Relaxed structures from a DFT study of these cases:
- a 2-atom Co cluster on α-cristobalite SiO2(101) with 4.9 Cl per nm²
- a single Co adatom on α-cristobalite SiO2(101) with 4.9 Cl per nm²
- a 3-atom Co cluster on α-cristobalite SiO2(101) with 4.9 Cl per nm²
- a 4-atom Co cluster on α-cristobalite SiO2(101) with 4.9 Cl per nm²
- a 5-atom Co cluster on α-cristobalite SiO2(101) with 4.9 Cl per nm²
- a 6-atom Co cluster on α-cristobalite SiO2(101) with 4.9 Cl per nm²

They can include metastable forms and reference structures, such as a clean host or a free molecule. Learned potentials proposed many of the starting structures, and made any amorphous part.

A slab (Cl8Co4H8O56Si32, net moment 8 μB), relaxed in r2SCAN+rVV10 with the first 40 atoms held:
108
Lattice="12.8567 0 0 -2.0524 12.6918 0 0 0 27.2" pbc="T T F"
H 7.08 2.814 2
H 3.353 5.987 2
H -0.375 9.16 2
H 8.755 12.333 2
H 1.73 0.184 2.474
H 10.859 3.357 2.474
H 7.132 6.53 2.474
H 3.405 9.703 2.474
O 5.86 1.102 3.332
O 2.133 4.275 3.332
O 11.262 7.448 3.332
O 7.535 10.621 3.332
Si 6.589 2.542 3.355
Si 2.862 5.715 3.355
Si -0.866 8.888 3.355
Si 8.264 12.061 3.355
Si 2.254 0.294 3.843
O 9.267 0.518 3.774
Si 11.383 3.467 3.843
O 5.539 3.691 3.774
Si 7.656 6.64 3.843
O 1.812 6.864 3.774
Si 3.929 9.813 3.843
O 10.941 10.037 3.774
O 0 2.816 3.898
O 9.129 5.989 3.898
O 5.402 9.162 3.898
O 1.675 12.335 3.898
Si 5.232 0.017 4.345
O 2.383 1.84 4.29
Si 1.505 3.19 4.345
O 11.512 5.013 4.29
Si 10.634 6.363 4.345
O 7.785 8.186 4.29
Si 6.907 9.536 4.345
O 4.058 11.359 4.29
O 7.806 2.578 4.414
O 4.078 5.75 4.414
O 0.351 8.923 4.414
O 9.48 12.096 4.414
Si 9.103 1.719 4.844
Si 1.649 8.065 4.841
Si 10.777 11.237 4.842
O 10.408 2.673 4.865
Si 5.377 4.89 4.851
O 6.68 5.846 4.866
O 2.952 9.02 4.865
O -0.776 12.194 4.865
O 5.273 0.643 5.835
O 1.521 3.825 5.83
O 10.679 7.017 5.826
O 6.925 10.157 5.836
O 8.901 1.129 6.329
O 5.199 4.294 6.345
O 1.448 7.458 6.318
O 10.575 10.63 6.32
Si 4.765 0.361 7.338
Si 1.005 3.557 7.331
O 9.446 5.275 7.279
Si 10.164 6.729 7.326
O 0.299 2.109 7.376
O 5.698 8.468 7.412
Si 6.427 9.907 7.352
O 1.97 11.623 7.358
O 3.7 1.514 7.745
O 11.032 0.61 7.804
Si 9.557 1.268 7.801
Si 5.846 4.461 7.822
O -0.033 4.702 7.778
O 3.577 6.953 7.802
Si 2.106 7.615 7.785
O 9.109 7.858 7.79
O -0.147 10.121 7.798
Si -1.622 10.779 7.788
O 5.39 11.067 7.775
O 7.325 3.82 7.858
O 9.719 2.827 8.209
O 5.965 6.008 8.238
O 2.255 9.169 8.194
O -1.476 12.337 8.194
Si 12.519 0.964 8.318
O 2.27 3.63 8.337
Si 8.838 4.164 8.276
Si 1.339 10.486 8.31
O 5.989 0.429 8.381
O 11.39 6.767 8.377
Si 5.05 7.331 8.354
O 7.692 9.971 8.353
O 8.608 0.497 8.838
Si 3.532 2.741 8.767
O 4.872 3.646 8.841
Si -0.169 5.923 8.835
O 1.142 6.854 8.823
Si 8.958 9.094 8.832
O 10.287 10.005 8.831
Si 5.233 12.275 8.848
Cl 9.024 5.032 10.138
Cl 12.476 1.587 10.239
Cl 1.286 11.128 10.226
Cl 4.956 7.937 10.27
Cl 3.265 2.086 10.682
Cl -0.378 5.239 10.716
Cl 8.66 8.447 10.713
Cl 4.988 11.513 10.697
Co 5.349 3.037 11.103
Co 7.574 3.914 11.446
Co 6.993 1.879 11.966
Co 5.892 4.35 12.764

A slab (Cl8Co4H8O56Si32, net moment 8 μB), relaxed in r2SCAN+rVV10 with the first 40 atoms held:
108
Lattice="12.8567 0 0 -2.0524 12.6918 0 0 0 27.2" pbc="T T F"
H 7.08 2.814 2
H 3.353 5.987 2
H -0.375 9.16 2
H 8.755 12.333 2
H 1.73 0.184 2.474
H 10.859 3.357 2.474
H 7.132 6.53 2.474
H 3.405 9.703 2.474
O 5.86 1.102 3.332
O 2.133 4.275 3.332
O 11.262 7.448 3.332
O 7.535 10.621 3.332
Si 6.589 2.542 3.355
Si 2.862 5.715 3.355
Si -0.866 8.888 3.355
Si 8.264 12.061 3.355
Si 2.254 0.294 3.843
O 9.267 0.518 3.774
Si 11.383 3.467 3.843
O 5.539 3.691 3.774
Si 7.656 6.64 3.843
O 1.812 6.864 3.774
Si 3.929 9.813 3.843
O 10.941 10.037 3.774
O 0 2.816 3.898
O 9.129 5.989 3.898
O 5.402 9.162 3.898
O 1.675 12.335 3.898
Si 5.232 0.017 4.345
O 2.383 1.84 4.29
Si 1.505 3.19 4.345
O 11.512 5.013 4.29
Si 10.634 6.363 4.345
O 7.785 8.186 4.29
Si 6.907 9.536 4.345
O 4.058 11.359 4.29
O 7.806 2.578 4.414
O 4.078 5.75 4.414
O 0.351 8.923 4.414
O 9.48 12.096 4.414
Si 9.103 1.718 4.844
Si 5.376 4.891 4.844
Si 1.649 8.066 4.841
Si 10.777 11.237 4.844
O 10.407 2.674 4.866
O 6.679 5.847 4.865
O 2.951 9.023 4.867
O -0.774 12.191 4.866
O 5.265 0.651 5.833
O 1.534 3.817 5.836
O 10.667 6.987 5.838
O 6.94 10.169 5.832
O 8.904 1.111 6.323
O 5.182 4.284 6.324
O 1.453 7.469 6.325
O 10.577 10.63 6.323
Si 4.779 0.383 7.346
Si 1.042 3.536 7.346
Si 6.459 9.901 7.348
O 0.325 2.092 7.377
O 9.445 5.28 7.382
Si 10.168 6.721 7.35
O 5.745 8.455 7.387
O 2.005 11.624 7.368
O 11.047 0.601 7.789
Si 9.572 1.262 7.788
O 3.724 1.516 7.796
O 7.321 3.772 7.798
Si 5.848 4.437 7.789
O -0.022 4.67 7.788
O 3.618 6.965 7.765
Si 2.137 7.595 7.784
O 9.13 7.87 7.794
O -0.138 10.126 7.779
Si -1.621 10.776 7.792
O 5.405 11.044 7.783
O 9.723 2.817 8.195
O 6.003 5.989 8.198
O 2.25 9.151 8.226
O -1.462 12.329 8.203
Si 12.53 0.956 8.316
Si 8.806 4.135 8.319
Si 5.096 7.315 8.323
Si 1.349 10.476 8.274
O 6.026 0.439 8.365
O 2.292 3.61 8.364
O 11.427 6.776 8.367
O 7.715 9.978 8.355
O 8.624 0.497 8.84
Si 3.573 2.748 8.838
O 4.894 3.668 8.833
Si -0.146 5.918 8.806
O 1.204 6.78 8.811
Si 8.974 9.092 8.848
O 10.301 10.005 8.842
Si 5.253 12.262 8.837
Cl 12.46 1.574 10.239
Cl 8.752 4.753 10.241
Cl 4.99 7.922 10.239
Cl 1.282 11.181 10.219
Cl 3.295 2.079 10.716
Cl -0.428 5.128 10.688
Cl 8.659 8.418 10.711
Cl 4.96 11.58 10.707
Co 0.837 9.303 11.413
Co 0.074 7.038 11.854
Co -0.875 8.823 12.702
Co 1.761 7.994 12.913

A slab (Cl8Co4H8O56Si32, net moment 8 μB), relaxed in r2SCAN+rVV10 with the first 40 atoms held:
108
Lattice="12.8567 0 0 -2.0524 12.6918 0 0 0 27.2" pbc="T T F"
H 7.08 2.814 2
H 3.353 5.987 2
H -0.375 9.16 2
H 8.755 12.333 2
H 1.73 0.184 2.474
H 10.859 3.357 2.474
H 7.132 6.53 2.474
H 3.405 9.703 2.474
O 5.86 1.102 3.332
O 2.133 4.275 3.332
O 11.262 7.448 3.332
O 7.535 10.621 3.332
Si 6.589 2.542 3.355
Si 2.862 5.715 3.355
Si -0.866 8.888 3.355
Si 8.264 12.061 3.355
Si 2.254 0.294 3.843
O 9.267 0.518 3.774
Si 11.383 3.467 3.843
O 5.539 3.691 3.774
Si 7.656 6.64 3.843
O 1.812 6.864 3.774
Si 3.929 9.813 3.843
O 10.941 10.037 3.774
O 0 2.816 3.898
O 9.129 5.989 3.898
O 5.402 9.162 3.898
O 1.675 12.335 3.898
Si 5.232 0.017 4.345
O 2.383 1.84 4.29
Si 1.505 3.19 4.345
O 11.512 5.013 4.29
Si 10.634 6.363 4.345
O 7.785 8.186 4.29
Si 6.907 9.536 4.345
O 4.058 11.359 4.29
O 7.806 2.578 4.414
O 4.078 5.75 4.414
O 0.351 8.923 4.414
O 9.48 12.096 4.414
Si 9.106 1.724 4.837
Si 5.377 4.893 4.843
Si 1.65 8.066 4.848
Si 10.776 11.233 4.84
O 10.411 2.674 4.866
O 6.68 5.846 4.865
O 2.952 9.024 4.863
O -0.778 12.193 4.862
O 5.26 0.637 5.844
O 10.669 7.005 5.827
O 6.964 10.189 5.817
O 1.501 3.756 5.857
O 8.904 1.153 6.329
O 5.174 4.305 6.332
O 1.487 7.476 6.342
O 10.572 10.597 6.301
O 5.622 8.56 7.339
Si 6.43 9.964 7.315
Si 4.713 0.447 7.351
Si 1.04 3.671 7.398
Si 10.14 6.885 7.352
O 1.841 11.751 7.414
O 9.387 5.45 7.455
O 3.74 1.673 7.742
O 0.259 2.296 7.715
O 0.048 4.901 7.702
O 9.183 8.116 7.712
O 5.399 11.169 7.67
O 11.022 0.701 7.822
Si 9.554 1.376 7.789
O 7.32 3.861 7.806
Si 5.847 4.516 7.788
Si 2.1 7.708 7.823
Si -1.667 10.839 7.769
O 3.566 7.037 7.936
O -0.21 10.139 7.869
O -1.436 12.431 7.996
O 5.989 6.085 8.145
O 9.717 2.936 8.172
O 2.248 9.284 8.152
O 2.337 3.791 8.35
Si 8.794 4.254 8.341
Si 5.087 7.404 8.316
Si 1.277 10.557 8.336
O 5.942 0.456 8.412
Si 12.514 0.97 8.371
O 11.397 6.915 8.374
O 7.6 10.01 8.409
O 8.56 0.64 8.828
Si 3.58 2.874 8.817
Si -0.178 6.055 8.813
Si 5.24 12.345 8.756
O 4.914 3.775 8.873
O 1.118 7.013 8.89
O 10.164 10.292 8.882
Si 8.916 9.109 9.043
Cl 8.705 4.799 10.289
Cl 5.215 8.037 10.254
Cl 1.259 11.129 10.279
Cl 12.398 1.018 10.417
Cl -0.454 5.221 10.63
Co 7.234 10.255 10.641
Cl 5.113 11.508 10.629
Cl 3.232 2.139 10.662
Co 9.381 11.091 10.81
Co 8.809 8.584 11.194
Co 8.426 10.337 12.728
Cl 8.961 8.175 13.414

A slab (Cl8Co4H8O56Si32, net moment 10 μB), relaxed in r2SCAN+rVV10 with the first 40 atoms held:
108
Lattice="12.8567 0 0 -2.0524 12.6918 0 0 0 27.2" pbc="T T F"
H 7.08 2.814 2
H 3.353 5.987 2
H -0.375 9.16 2
H 8.755 12.333 2
H 1.73 0.184 2.474
H 10.859 3.357 2.474
H 7.132 6.53 2.474
H 3.405 9.703 2.474
O 5.86 1.102 3.332
O 2.133 4.275 3.332
O 11.262 7.448 3.332
O 7.535 10.621 3.332
Si 6.589 2.542 3.355
Si 2.862 5.715 3.355
Si -0.866 8.888 3.355
Si 8.264 12.061 3.355
Si 2.254 0.294 3.843
O 9.267 0.518 3.774
Si 11.383 3.467 3.843
O 5.539 3.691 3.774
Si 7.656 6.64 3.843
O 1.812 6.864 3.774
Si 3.929 9.813 3.843
O 10.941 10.037 3.774
O 0 2.816 3.898
O 9.129 5.989 3.898
O 5.402 9.162 3.898
O 1.675 12.335 3.898
Si 5.232 0.017 4.345
O 2.383 1.84 4.29
Si 1.505 3.19 4.345
O 11.512 5.013 4.29
Si 10.634 6.363 4.345
O 7.785 8.186 4.29
Si 6.907 9.536 4.345
O 4.058 11.359 4.29
O 7.806 2.578 4.414
O 4.078 5.75 4.414
O 0.351 8.923 4.414
O 9.48 12.096 4.414
Si 9.103 1.718 4.844
Si 5.376 4.892 4.843
Si 1.648 8.064 4.843
Si 10.777 11.237 4.843
O 10.407 2.674 4.866
O 6.68 5.847 4.866
O 2.953 9.02 4.866
O -0.775 12.193 4.866
O 5.271 0.658 5.83
O 1.537 3.815 5.837
O 10.667 6.991 5.835
O 6.94 10.163 5.836
O 8.908 1.113 6.325
O 5.178 4.29 6.325
O 1.451 7.456 6.322
O 10.572 10.632 6.322
Si 4.77 0.391 7.34
O 0.305 2.133 7.404
Si 1.043 3.567 7.352
O 9.445 5.304 7.402
Si 10.176 6.742 7.351
O 5.723 8.474 7.408
Si 6.452 9.912 7.353
O 1.99 11.644 7.356
O 11.045 0.613 7.803
Si 9.573 1.277 7.79
O 3.725 1.541 7.779
O 7.322 3.791 7.792
Si 5.847 4.449 7.788
O 0.008 4.728 7.78
O 3.595 6.963 7.791
Si 2.121 7.625 7.784
O 9.134 7.897 7.78
O -0.133 10.131 7.769
Si -1.606 10.793 7.78
O 5.408 11.067 7.779
O 9.725 2.834 8.189
O 5.994 6.004 8.198
O 2.273 9.184 8.175
O -1.455 12.351 8.178
Si 12.532 0.971 8.324
Si 8.806 4.149 8.323
Si 5.076 7.321 8.326
Si 1.351 10.499 8.294
O 6.015 0.455 8.366
O 2.296 3.63 8.371
O 11.429 6.813 8.368
O 7.706 9.987 8.367
O 8.616 0.523 8.845
Si 3.577 2.763 8.827
O 4.898 3.684 8.841
Si -0.147 5.947 8.834
O 1.173 6.871 8.845
Si 8.984 9.117 8.833
O 10.308 10.036 8.843
Si 5.247 12.287 8.829
Cl 1.278 11.123 10.213
Cl 12.471 1.554 10.26
Cl 8.729 4.743 10.254
Cl 4.99 7.92 10.258
Cl 3.313 2.076 10.711
Cl -0.424 5.257 10.706
Cl 8.703 8.431 10.707
Cl 4.969 11.589 10.706
Co 3.053 11.742 13.407
Co 3.126 0.072 13.459
Co 2.68 9.608 13.554
Co 0.744 10.579 13.643

A slab (Cl8Co4H8O56Si32, net moment 6 μB), relaxed in r2SCAN+rVV10 with the first 40 atoms held:
108
Lattice="12.8567 0 0 -2.0524 12.6918 0 0 0 27.2" pbc="T T F"
H 7.08 2.814 2
H 3.353 5.987 2
H -0.375 9.16 2
H 8.755 12.333 2
H 1.73 0.184 2.474
H 10.859 3.357 2.474
H 7.132 6.53 2.474
H 3.405 9.703 2.474
O 5.86 1.102 3.332
O 2.133 4.275 3.332
O 11.262 7.448 3.332
O 7.535 10.621 3.332
Si 6.589 2.542 3.355
Si 2.862 5.715 3.355
Si -0.866 8.888 3.355
Si 8.264 12.061 3.355
Si 2.254 0.294 3.843
O 9.267 0.518 3.774
Si 11.383 3.467 3.843
O 5.539 3.691 3.774
Si 7.656 6.64 3.843
O 1.812 6.864 3.774
Si 3.929 9.813 3.843
O 10.941 10.037 3.774
O 0 2.816 3.898
O 9.129 5.989 3.898
O 5.402 9.162 3.898
O 1.675 12.335 3.898
Si 5.232 0.017 4.345
O 2.383 1.84 4.29
Si 1.505 3.19 4.345
O 11.512 5.013 4.29
Si 10.634 6.363 4.345
O 7.785 8.186 4.29
Si 6.907 9.536 4.345
O 4.058 11.359 4.29
O 7.806 2.578 4.414
O 4.078 5.75 4.414
O 0.351 8.923 4.414
O 9.48 12.096 4.414
Si 9.102 1.718 4.843
Si 5.377 4.895 4.826
Si 1.65 8.065 4.847
Si 10.775 11.238 4.839
O 10.406 2.676 4.864
O 6.681 5.845 4.863
O 2.951 9.022 4.864
O -0.777 12.192 4.865
O 5.298 0.611 5.847
O 1.578 3.833 5.834
O 10.66 6.986 5.836
O 6.898 10.138 5.844
O 8.902 1.136 6.33
O 5.183 4.263 6.293
O 1.473 7.466 6.334
O 10.554 10.63 6.314
Si 4.826 0.415 7.374
O 0.425 2.129 7.394
Si 1.098 3.586 7.354
Si 10.203 6.765 7.364
Si 6.45 10.049 7.4
O 9.496 5.316 7.474
O 2 11.703 7.514
O 11.143 0.671 7.641
O 5.696 8.637 7.64
O 3.81 1.64 7.708
O 7.351 3.82 7.736
Si 5.894 4.52 7.714
O -0.102 10.132 7.661
Si -1.576 10.781 7.748
Si 9.643 1.261 7.756
O 0.036 4.721 7.78
O 3.638 7.013 7.79
Si 2.151 7.642 7.794
O 9.156 7.909 7.796
O 5.504 11.28 7.774
O 6.085 6.091 7.997
O -1.408 12.338 8.148
O 9.757 2.827 8.194
O 2.254 9.193 8.215
Si 12.596 0.967 8.261
Si 8.823 4.121 8.301
O 11.484 6.844 8.343
O 7.788 10.085 8.32
Si 1.324 10.498 8.336
O 6.037 0.537 8.443
O 2.328 3.658 8.412
Si 5.117 7.337 8.364
Si 3.668 2.843 8.762
O 4.925 3.844 8.811
Si -0.114 5.954 8.82
O 1.224 6.844 8.847
Si 9.007 9.163 8.812
O 10.374 10.021 8.84
O 8.844 0.411 8.852
Si 5.22 12.277 9.095
Cl 12.449 1.526 10.206
Cl 8.674 4.788 10.274
Cl 4.334 10.736 10.281
Cl 0.96 11.017 10.261
Cl 5.054 7.444 10.381
Co 6.013 1.425 10.543
Co 8.251 0.851 10.645
Cl 3.643 2.026 10.651
Cl -0.45 5.26 10.686
Cl 8.669 8.498 10.689
Co 7.556 3.012 11.177
Co 7.039 1.265 12.55

A slab (Cl8Co4H8O56Si32, net moment 8 μB), relaxed in r2SCAN+rVV10 with the first 40 atoms held:
108
Lattice="12.8567 0 0 -2.0524 12.6918 0 0 0 27.2" pbc="T T F"
H 7.08 2.814 2
H 3.353 5.987 2
H -0.375 9.16 2
H 8.755 12.333 2
H 1.73 0.184 2.474
H 10.859 3.357 2.474
H 7.132 6.53 2.474
H 3.405 9.703 2.474
O 5.86 1.102 3.332
O 2.133 4.275 3.332
O 11.262 7.448 3.332
O 7.535 10.621 3.332
Si 6.589 2.542 3.355
Si 2.862 5.715 3.355
Si -0.866 8.888 3.355
Si 8.264 12.061 3.355
Si 2.254 0.294 3.843
O 9.267 0.518 3.774
Si 11.383 3.467 3.843
O 5.539 3.691 3.774
Si 7.656 6.64 3.843
O 1.812 6.864 3.774
Si 3.929 9.813 3.843
O 10.941 10.037 3.774
O 0 2.816 3.898
O 9.129 5.989 3.898
O 5.402 9.162 3.898
O 1.675 12.335 3.898
Si 5.232 0.017 4.345
O 2.383 1.84 4.29
Si 1.505 3.19 4.345
O 11.512 5.013 4.29
Si 10.634 6.363 4.345
O 7.785 8.186 4.29
Si 6.907 9.536 4.345
O 4.058 11.359 4.29
O 7.806 2.578 4.414
O 4.078 5.75 4.414
O 0.351 8.923 4.414
O 9.48 12.096 4.414
Si 9.102 1.716 4.834
Si 5.378 4.897 4.836
Si 1.65 8.066 4.844
O 10.404 2.675 4.862
O 6.684 5.846 4.866
O 2.952 9.02 4.865
Si 10.781 11.239 4.851
O -0.776 12.198 4.862
O 5.295 0.684 5.806
O 1.54 3.815 5.842
O 6.916 10.189 5.829
O 10.618 6.897 5.867
O 8.907 1.068 6.292
O 5.179 4.32 6.326
O 1.446 7.481 6.333
O 10.639 10.653 6.351
Si 4.768 0.452 7.304
O 1.932 11.727 7.332
O 0.199 2.235 7.421
Si 1.011 3.626 7.355
Si 10.192 6.854 7.419
Si 6.428 10.06 7.372
O 5.694 8.618 7.474
Si 9.548 1.331 7.743
O 3.724 1.643 7.66
O 9.208 8.092 7.696
O 11 0.626 7.848
O 7.323 3.882 7.787
Si 5.846 4.545 7.778
O 0.032 4.845 7.752
O 9.418 5.494 7.831
O 3.619 7.034 7.763
Si 2.145 7.683 7.78
Si -1.602 10.884 7.833
O 5.464 11.272 7.797
O 9.783 2.928 7.944
O -0.131 10.225 7.957
O 2.285 9.251 8.141
O 6.006 6.1 8.168
O -1.457 12.461 8.161
Si 12.482 1.042 8.337
O 11.517 6.995 8.33
Si 5.081 7.418 8.345
Si 1.397 10.577 8.316
O 5.954 0.518 8.375
O 2.248 3.642 8.408
Si 8.804 4.125 8.367
O 7.709 10.107 8.36
Si 3.59 2.82 8.748
O 4.875 3.785 8.823
Si -0.12 6.057 8.816
Si 8.975 9.235 8.82
O 8.516 0.816 8.864
O 1.229 6.934 8.876
O 10.277 10.187 8.903
Si 5.209 12.34 9.069
Cl 12.436 1.616 10.278
Cl 4.958 7.944 10.285
Cl 1.582 11.223 10.252
Cl 8.627 3.999 10.427
Co 5.528 0.634 10.598
Cl 3.468 1.965 10.613
Cl 8.681 8.382 10.619
Co 7.701 1.605 10.748
Cl -0.508 5.335 10.658
Co 5.307 11.909 11.282
Co 6.642 1.034 12.648
Cl 5.991 10.443 12.665

A slab (Cl8Co4H8O56Si32, net moment 8 μB), relaxed in r2SCAN+rVV10 with the first 40 atoms held:
108
Lattice="12.8567 0 0 -2.0524 12.6918 0 0 0 27.2" pbc="T T F"
H 7.08 2.814 2
H 3.353 5.987 2
H -0.375 9.16 2
H 8.755 12.333 2
H 1.73 0.184 2.474
H 10.859 3.357 2.474
H 7.132 6.53 2.474
H 3.405 9.703 2.474
O 5.86 1.102 3.332
O 2.133 4.275 3.332
O 11.262 7.448 3.332
O 7.535 10.621 3.332
Si 6.589 2.542 3.355
Si 2.862 5.715 3.355
Si -0.866 8.888 3.355
Si 8.264 12.061 3.355
Si 2.254 0.294 3.843
O 9.267 0.518 3.774
Si 11.383 3.467 3.843
O 5.539 3.691 3.774
Si 7.656 6.64 3.843
O 1.812 6.864 3.774
Si 3.929 9.813 3.843
O 10.941 10.037 3.774
O 0 2.816 3.898
O 9.129 5.989 3.898
O 5.402 9.162 3.898
O 1.675 12.335 3.898
Si 5.232 0.017 4.345
O 2.383 1.84 4.29
Si 1.505 3.19 4.345
O 11.512 5.013 4.29
Si 10.634 6.363 4.345
O 7.785 8.186 4.29
Si 6.907 9.536 4.345
O 4.058 11.359 4.29
O 7.806 2.578 4.414
O 4.078 5.75 4.414
O 0.351 8.923 4.414
O 9.48 12.096 4.414
Si 9.103 1.718 4.844
Si 5.376 4.891 4.844
Si 1.649 8.066 4.841
Si 10.777 11.237 4.844
O 10.407 2.674 4.866
O 6.679 5.847 4.865
O 2.952 9.023 4.867
O -0.774 12.191 4.866
O 5.267 0.652 5.833
O 1.535 3.814 5.837
O 10.667 6.987 5.839
O 6.937 10.172 5.83
O 8.905 1.112 6.324
O 5.183 4.285 6.324
O 1.45 7.469 6.324
O 10.578 10.628 6.323
Si 4.78 0.382 7.344
Si 1.042 3.544 7.348
Si 6.461 9.903 7.348
O 0.319 2.103 7.391
O 9.452 5.282 7.391
Si 10.175 6.724 7.354
O 5.758 8.453 7.391
O 2.008 11.622 7.363
O 3.624 6.967 7.748
O 11.047 0.602 7.789
Si 9.573 1.262 7.789
O 3.723 1.514 7.794
O 7.325 3.775 7.797
Si 5.85 4.436 7.79
O -0.014 4.686 7.782
Si 2.142 7.593 7.779
O 9.137 7.872 7.799
O -0.135 10.128 7.779
Si -1.618 10.778 7.791
O 5.403 11.041 7.787
O 9.724 2.816 8.199
O 6.003 5.987 8.204
O 2.253 9.148 8.224
O -1.458 12.333 8.194
Si 12.53 0.956 8.319
Si 8.809 4.136 8.323
Si 5.098 7.314 8.32
O 7.722 9.989 8.347
Si 1.353 10.475 8.273
O 6.025 0.438 8.365
O 2.295 3.613 8.363
O 11.435 6.782 8.37
O 8.624 0.495 8.839
Si 3.574 2.748 8.836
O 4.898 3.663 8.833
Si -0.139 5.926 8.816
O 1.222 6.774 8.814
Si 8.976 9.1 8.845
O 10.303 10.013 8.845
Si 5.253 12.262 8.838
Cl 8.749 4.752 10.246
Cl 4.969 7.92 10.236
Cl 1.304 11.177 10.217
Cl 12.457 1.548 10.25
Cl 3.294 2.077 10.714
Cl -0.422 5.079 10.676
Cl 8.633 8.432 10.708
Cl 4.964 11.583 10.71
Co 0.872 9.277 11.359
Co -0.009 7.032 11.756
Co -1.018 8.869 12.411
Co 1.606 7.957 12.961

A slab (Cl8Co4H8O56Si32, net moment 8 μB), relaxed in r2SCAN+rVV10 with the first 40 atoms held:
108
Lattice="12.8567 0 0 -2.0524 12.6918 0 0 0 27.2" pbc="T T F"
H 7.08 2.814 2
H 3.353 5.987 2
H -0.375 9.16 2
H 8.755 12.333 2
H 1.73 0.184 2.474
H 10.859 3.357 2.474
H 7.132 6.53 2.474
H 3.405 9.703 2.474
O 5.86 1.102 3.332
O 2.133 4.275 3.332
O 11.262 7.448 3.332
O 7.535 10.621 3.332
Si 6.589 2.542 3.355
Si 2.862 5.715 3.355
Si -0.866 8.888 3.355
Si 8.264 12.061 3.355
Si 2.254 0.294 3.843
O 9.267 0.518 3.774
Si 11.383 3.467 3.843
O 5.539 3.691 3.774
Si 7.656 6.64 3.843
O 1.812 6.864 3.774
Si 3.929 9.813 3.843
O 10.941 10.037 3.774
O 0 2.816 3.898
O 9.129 5.989 3.898
O 5.402 9.162 3.898
O 1.675 12.335 3.898
Si 5.232 0.017 4.345
O 2.383 1.84 4.29
Si 1.505 3.19 4.345
O 11.512 5.013 4.29
Si 10.634 6.363 4.345
O 7.785 8.186 4.29
Si 6.907 9.536 4.345
O 4.058 11.359 4.29
O 7.806 2.578 4.414
O 4.078 5.75 4.414
O 0.351 8.923 4.414
O 9.48 12.096 4.414
Si 9.104 1.725 4.849
Si 5.378 4.899 4.843
Si 10.779 11.24 4.838
O 10.415 2.665 4.861
O 6.678 5.856 4.864
Si 1.646 8.055 4.863
O 2.951 9.017 4.867
O -0.771 12.19 4.87
O 1.548 3.839 5.822
O 10.747 7.04 5.798
O 5.232 0.614 5.85
O 6.885 10.102 5.866
O 8.89 1.159 6.341
O 5.173 4.362 6.348
O 1.459 7.439 6.346
O 10.556 10.655 6.326
O 9.363 5.253 7.11
Si 10.103 6.678 7.22
O 0.294 2.091 7.268
Si 0.982 3.564 7.309
Si 4.72 0.341 7.358
Si 6.331 9.866 7.362
O 1.992 11.562 7.416
O 5.563 8.439 7.456
O 9.055 7.891 7.553
O -0.091 4.682 7.721
Si 9.503 1.382 7.825
O 3.645 1.47 7.782
O 7.311 3.826 7.839
Si 5.828 4.42 7.822
O -0.198 10.159 7.845
Si -1.667 10.81 7.802
O 5.357 11.07 7.791
O 10.974 0.694 7.862
Si 1.962 7.518 7.887
O 3.471 6.884 7.993
Si 12.487 1.031 8.275
O 9.651 2.92 8.261
O 2.133 9.08 8.302
O -1.573 12.352 8.258
O 5.959 0.447 8.386
O 2.215 3.579 8.361
Si 8.803 4.346 8.403
O 5.947 5.98 8.378
O 11.238 6.724 8.387
Si 4.964 7.291 8.423
O 7.584 9.884 8.399
Si 1.303 10.455 8.368
Si 8.923 9.05 8.649
O 8.554 0.562 8.845
Si 3.502 2.716 8.812
O 4.827 3.631 8.799
O 10.208 9.989 8.804
Si 5.208 12.303 8.839
O 0.952 6.754 8.875
Si -0.352 5.721 8.999
Co 10.031 5.921 9.926
Co 7.651 5.712 10.052
Cl 12.544 1.804 10.164
Cl 1.246 11.123 10.277
Cl 5.045 7.915 10.358
Cl 8.734 8.07 10.482
Cl 3.264 2.066 10.706
Cl 4.965 11.597 10.713
Co 11.655 4.527 10.796
Co 9.197 4.118 10.879
Cl 7.028 4.267 11.681
Cl 10.652 3.345 12.409
